{"formula": "fcc Cu Σ5(310)[001] symmetric tilt grain boundary with substitutional Se", "case": "one Se atom per 0.20 nm² of boundary, pulled along its normal at 0 K with the lateral lattice held, 40-site bicrystal 3.6 Å across at its narrowest with boundaries 12 Å apart", "xc": "DFT (r2SCAN)", "remark": "not checked against measurements", "relative change in theoretical tensile strength from the clean GB [%]": -34.8}
{"formula": "clean arsenic-terminated silicon (001) surface, 2×1", "case": "reaction C (adatom) + As (top layer) → C (top layer) + As (adatom) (incorporation of an adatom), 2.36 nm² cell", "xc": "HSE06-D3(BJ)//r2SCAN+rVV10", "remark": "not checked against measurements", "ΔE_inc (negative if favourable) [eV]": -0.66}
{"formula": "Ir", "sg": "Fm-3m", "case": "off-center B on Ir's site", "xc": "DFT (PBEsol)", "remark": "not checked against measurements", "relative formation energy of B (most stable site = 0) [eV]": 0.64}
{"formula": "hydroxylated β-Ga2O3(010) with a terminal-OH coverage of 5.8 per nm² and a bridging-OH coverage of 5.8 per nm²", "case": "reaction O-H* + InMe2(dmp) → O-InMe(dmp)* + CH4 (first ligand exchange; dmp = 3-dimethylaminopropyl), 1.37 nm² cell", "xc": "ωB97M-V//r2SCAN+rVV10", "remark": "not checked against measurements; other bonds change too", "energy of reaction between isolated reactants and isolated products [eV]": -1.66, "reaction energy excluding product desorption (separated reactants to adsorbed products) [eV]": -1.92, "energy of desorption of the gaseous product [eV]": 0.26}
{"formula": "alpha-quartz germanium oxide", "sg": "P3121, No. 152", "case": "nearest-neighbor V_O–V_O pair, charge -1, spin 1/2, about C2 symmetry, nucleus: O with 2 Ge at 1.72 to 1.82 Å, 3.78 Å from the atom with the most spin, mean of 2 alike", "xc": "hybrid DFT (HSE06)", "N_p↑ − N_p↓ in the atom's PAW sphere [electrons]": 0.018}
{"formula": "CH3C(C)CHC(CH3)CHO adsorbed on Ru(0001)", "xc": "rev-vdW-DF2", "shortest C–Ru bond length between adsorbate and surface [Å]": 1.98, "shortest O–Ru bond length between adsorbate and surface [Å]": 2.14, "longest C-C bond length in the adsorbate [Å]": 1.52, "intramolecular C–O bond length of the adsorbed species [Å]": 1.35}
{"formula": "Ti2Ag", "sg": "I4/mmm", "case": "r2SCAN structure", "xc": "r2SCAN + Boltzmann transport with a constant mean free path", "remark": "not checked against measurements", "transverse ordinary magnetoresistance Δρ/ρ_0 (three-axis mean, B × mean free path = 100 T·nm) [%]": 0.30, "transverse ordinary magnetoresistance Δρ/ρ_0 (three-axis mean, B × mean free path = 1000 T·nm) [%]": 15, "orbital Δρ_∥/ρ_0 averaged over three axes at Bℓ = 100 T·nm [%]": 0.21, "orbital Δρ_∥/ρ_0 averaged over three axes at Bℓ = 1000 T·nm [%]": 11}
{"formula": "a-InGaZnO (In:Ga:Zn = 3:1:2)", "case": "O atom (bonded to 4 In at 2.12 to 2.22 Å), defect-free, quenched sample 7", "xc": "LAK on r2SCAN geometries", "remark": "such values missed their lab check; a learned potential made the glass", "NQCC C_Q for ¹⁷O [MHz]": -1.86}
{"formula": "indium gallium zinc oxide (InGaZnO4)", "sg": "P2/m, No. 10", "case": "Al_Zn, Ga and Zn ordered in rows, charge +1, atom: O with 2 Ga at 1.91 Å, 1 Zn at 2.02 Å and 1 Al at 2.24 Å, 2.2 Å from the defect", "xc": "HSE06 ΔSCF on r2SCAN geometries", "remark": "such values missed their lab check", "O 1s binding energy shift with respect to the corresponding site in the pristine bulk [eV]": 0.82, "O 1s BE shift referenced to the mean over O sites in the pristine host [eV]": 1.09}
{"formula": "HBr-mediated Ge–O bond scission in the GeO2 model cluster Ge(OH)3-OGe(OH)3 in water", "case": "3 further explicit waters, etchant at 1 mol/L, its parts already together, associative path", "xc": "PBE0-D3(BJ)/SMD//B3LYP-D4", "remark": "this method missed its lab check", "ΔG_RC relative to isolated reactants (T = 25 °C) [kJ/mol]": -6.1, "Gibbs free energy of the first transition state (Ge-Br bond formation) relative to the separated reactants at 25 °C [kJ/mol]": 32.4, "G_rel of the 1st intermediate (adduct, T = 25 °C, referenced to separated reactants) [kJ/mol]": 20.9, "free energy of intermediate 2 (an adduct) with respect to the isolated reactants at 25 °C [kJ/mol]": 23.6, "Gibbs free energy of TS3 (Ge-O bond cleavage) relative to the separated reactants at 25 °C [kJ/mol]": 38.9, "Gibbs free energy of the product complex relative to the separated reactants at 25 °C [kJ/mol]": 16.3}
{"formula": "HN(CH3)2 on the N/Ti-terminated (100) surface of TiN", "xc": "rev-vdW-DF2", "remark": "this method missed its lab check on binding energies", "adsorption free energy in the harmonic approximation at 200 °C and 10 Pa [eV]": 0.26, "adsorption free energy in the harmonic approximation at 300 °C and 10 Pa [eV]": 0.51, "adsorption free energy in the harmonic approximation at 400 °C and 10 Pa [eV]": 0.76}
{"formula": "2,2,6,6-tetramethyl-3,5-heptanedione (enol) adsorbed on amorphous SiO2 with 4.1 Si-CH3 per nm²", "case": "coverage 0.34 per nm², intact", "xc": "rev-vdW-DF2//r2SCAN+rVV10", "remark": "not checked against measurements; one small patch, and a learned potential made the glass; at best metastable, as a reacted form is lower in r2SCAN+rVV10", "adsorption energy (negative if bound) [eV]": -0.63}
{"formula": "gaseous tetramethoxotin (Sn(OMe)4)", "case": "O atom (bonded to C and Sn; one of 4 alike), isolated molecule", "xc": "PBEsol ΔSCF on r2SCAN+rVV10 geometries", "O 1s binding energy (referenced to the vacuum level, calibrated to one measured line) [eV]": 537.48, "ΔE_B(O 1s) relative to O bound to 2 H in H2O(g) [eV]": -2.42}
{"formula": "amorphous In-Ga-Zn oxide (In:Ga:Zn = 4:1:1)", "case": "O atom (bonded to 3 In and 1 Zn; 3.97 Å from the defect) at an O vacancy holding two H (charge +2; as one H on metal and a hydroxyl; the missing O was bonded to 2 In, 1 Ga and 1 Zn; nearest metals In at 1.6 Å, Ga at 2.4 Å, In at 2.5 Å, Zn at 2.8 Å and In at 3.7 Å)", "xc": "HSE06 on r2SCAN geometries", "remark": "such values missed their lab check; a learned potential made the glass; the sign means little, as η is near 1", "NQCC C_Q for ¹⁷O [MHz]": 3.28}
{"formula": "amorphous TiO2 surface bearing 4.1 OH groups per nm²", "case": "reaction C3H9Si* + H2 → C3H10Si + H* at a full inhibitor layer of (dimethylamino)trimethylsilane (bound by SiMe3(NMe2) + H* → SiC3H9* + C2H7N; 3.4 per nm²), 1.46 nm² cell", "xc": "optB88-vdW//r2SCAN+rVV10", "remark": "r2SCAN+rVV10 missed its lab check on layers' densities and losses; one patch of a glass that a learned potential made", "reaction barrier from the adsorbed state [eV]": 2.18, "transition-state energy relative to the separated reactants [eV]": 2.04, "reaction energy before product desorption, relative to the separated reactants [eV]": 0.78, "ΔE, separated reactants → separated products [eV]": 1.29, "energy required to desorb the gaseous product [eV]": 0.51}
{"formula": "amorphous HfO2", "case": "reaction Hf-O + HCl → Hf-Cl + H-O of one molecule with one Hf-O bond, at one 2.1 Å bond picked as typical, with the attacked Hf bonded to 7 O, and the leaving O to 3 Hf at angles of 110° and 118° to the bond", "xc": "r2SCAN on r2SCAN+rVV10 geometries", "remark": "the same calculation in r2SCAN+rVV10 missed its lab check on reaction energies; a learned potential made the glass; other bonds change too; the search is unsure in glasses with a metal; the molecule falls apart with no barrier; the attacked bond doesn't fully break", "energy change on reaction, starting from the free gas and the gas-free glass (negative when favoured) [eV]": 1.92}